Formula & Symmetry & Case & Functional & Remark & Result \\
\hline
graphite (C) & P63/mmc & Be substituting for C (site 1 of 2), 1 in 48 & PET-OMat-S (machine-learned potential) & doubtful: it includes the strain energy of another functional's geometry & substitution energy 4.99 eV \\
Mo1 Nb2 Ta1 W2 & - & slab model of the (100) surface, about 10 Å thick (on the ordered crystal's own axes) & DFT-PBEsol & - & lattice constant a 4.554 Å; lattice constant b 13.52 Å; mean distance to the nearest neighbour 2.659 Å; height between the outermost atoms 7.982 Å \\